Simulation summary

Hf3ScTi4P4 in I4mm | r2SCAN+SOC | ΔHf -1.22 eV/atom
Zr2Fe2Al in Immm, +1.5% uniaxial strain along [100] | SevenNet-l3i5 (machine-learned potential) | strain energy Es 1.241 meV per atom | uniaxial tensile stress (negative in compression) 1.676 GPa